{"compound": "Ga2NAs", "space_group": "R3m", "system": "+1.5% uniaxial strain along [1-100]", "method": "PBE", "density of electronic states g(E) within roughly 0.2 eV on either side of the Fermi level [states/eV per atom]": 0.136, "strain energy per atom [meV/atom]": 1.279, "uniaxial stress (tension positive) [GPa]": 1.396}
{"compound": "SnHg2SrO5", "space_group": "#156", "method": "LAK", "remark": "doubtful", "density of electronic states g(E) within roughly 0.2 eV on either side of the Fermi level [states/eV per atom]": 0.033}
{"compound": "CuBa2HgO4", "space_group": "#123", "method": "BLYP", "density of electronic states g(E) within roughly 0.2 eV on either side of the Fermi level [states/eV per atom]": 0.095}
{"compound": "ScB3As4", "space_group": "#44", "system": "under 3 GPa", "method": "r2SCAN+rVV10", "density of electronic states g(E) within roughly 0.2 eV on either side of the Fermi level [states/eV per atom]": 0.480}
{"compound": "antiperovskite SnCo3C", "system": "under biaxial strain of +1.2% in the (001) plane", "method": "WC", "density of electronic states g(E) within roughly 0.2 eV on either side of the Fermi level [states/eV per atom]": 0.801, "degree of spin polarisation around EF [%]": -16.37, "largest local magnetic moment (spin contribution) [μB]": 0.574, "strain energy per atom [meV/atom]": 3.822, "direction-averaged in-plane stress σip (positive for tension) [GPa]": 4.611}
{"compound": "cubic ScN", "method": "LDA", "density of electronic states g(E) within roughly 0.2 eV on either side of the Fermi level [states/eV per atom]": 0.035, "Hill shear modulus [GPa]": 172.2, "polycrystalline Young's modulus (Hill) [GPa]": 410.0, "elastic stiffness constant C11 [GPa]": 446.1, "elastic stiffness constant C12 [GPa]": 108.0, "elastic stiffness constant C44 [GPa]": 174.3}
{"compound": "Al3RhRu4Ti2", "space_group": "#99", "system": "-2.25% (110) biaxial strain, out-of-plane dimension fixed", "method": "SCAN", "density of electronic states g(E) within roughly 0.2 eV on either side of the Fermi level [states/eV per atom]": 0.440}
{"compound": "TaNi3", "space_group": "Pmmn", "system": "-3.6% uniaxial strain along [010], other dimensions held", "method": "PBE", "density of electronic states g(E) within roughly 0.2 eV on either side of the Fermi level [states/eV per atom]": 0.587, "strain energy per atom [meV/atom]": 21.51, "uniaxial stress (tension positive) [GPa]": -16.16}
{"compound": "Sn4HgS2Te3", "space_group": "#107", "system": "under 1 GPa", "method": "r²SCAN", "density of electronic states g(E) within roughly 0.2 eV on either side of the Fermi level [states/eV per atom]": 0.263}
{"compound": "TaScB2", "space_group": "#31", "system": "under biaxial strain of +1.5% in the (010) plane", "method": "LDA", "density of electronic states g(E) within roughly 0.2 eV on either side of the Fermi level [states/eV per atom]": 0.532}
{"compound": "ordered Hf0.6Ti0.4N", "space_group": "#166", "method": "PBE", "density of electronic states g(E) within roughly 0.2 eV on either side of the Fermi level [states/eV per atom]": 0.400}
{"compound": "face-centered cubic Ta", "method": "revTPSS", "density of electronic states g(E) within roughly 0.2 eV on either side of the Fermi level [states/eV per atom]": 1.189, "average Fermi velocity [10⁵ m/s]": 5.698}
{"compound": "VTaSi4", "space_group": "C2/m", "method": "PBEsol", "remark": "doubtful: the average over energy may be far from the value at the Fermi level itself, and can even change the other way", "density of electronic states g(E) within roughly 0.2 eV on either side of the Fermi level [states/eV per atom]": 0.336}
{"compound": "Ni2CaGe2", "space_group": "#139", "method": "PBE", "density of electronic states g(E) within roughly 0.2 eV on either side of the Fermi level [states/eV per atom]": 0.634}
{"compound": "WNbSi4", "space_group": "#12", "system": "under biaxial strain of -1% in the (001) plane", "method": "AM05", "density of electronic states g(E) within roughly 0.2 eV on either side of the Fermi level [states/eV per atom]": 0.263}
{"compound": "CuSiSb2", "space_group": "#123", "system": "under 2 GPa", "method": "PBE", "density of electronic states g(E) within roughly 0.2 eV on either side of the Fermi level [states/eV per atom]": 0.487}
{"compound": "CoPdGeSi", "space_group": "#31", "method": "PBE", "density of electronic states g(E) within roughly 0.2 eV on either side of the Fermi level [states/eV per atom]": 0.373}
{"compound": "Zr2NbN3", "space_group": "Immm", "method": "r²SCAN", "density of electronic states g(E) within roughly 0.2 eV on either side of the Fermi level [states/eV per atom]": 0.344}
{"compound": "B2 AlRu", "space_group": "#221", "method": "PBE", "density of electronic states g(E) within roughly 0.2 eV on either side of the Fermi level [states/eV per atom]": 0.813, "average Fermi velocity [10⁵ m/s]": 5.455, "ħω_p (directional average) [eV]": 7.699, "orientation-averaged ρλ product [10⁻¹⁶ Ω m²]": 5.615}
{"compound": "TaWAs2", "space_group": "Pmm2", "system": "-3.6% biaxial strain in the (100) plane, other dimensions held", "method": "r²SCAN", "density of electronic states g(E) within roughly 0.2 eV on either side of the Fermi level [states/eV per atom]": 0.349, "average Fermi velocity [10⁵ m/s]": 4.646, "strain energy per atom [meV/atom]": 75.28, "direction-averaged in-plane stress σip (positive for tension) [GPa]": -21.76}
{"compound": "GaAgOS", "space_group": "#156", "method": "PBE", "density of electronic states g(E) within roughly 0.2 eV on either side of the Fermi level [states/eV per atom]": 0.388, "average Fermi velocity [10⁵ m/s]": 2.549}
{"compound": "PbTiCSn", "space_group": "#156", "method": "SCAN", "density of electronic states g(E) within roughly 0.2 eV on either side of the Fermi level [states/eV per atom]": 0.572}
{"compound": "NiPt3GeSi3", "space_group": "#6", "system": "under 8 GPa", "method": "WC", "density of electronic states g(E) within roughly 0.2 eV on either side of the Fermi level [states/eV per atom]": 0.257}
{"compound": "WTiC", "space_group": "#156", "method": "RPBE", "density of electronic states g(E) within roughly 0.2 eV on either side of the Fermi level [states/eV per atom]": 0.315, "average Fermi velocity [10⁵ m/s]": 2.132}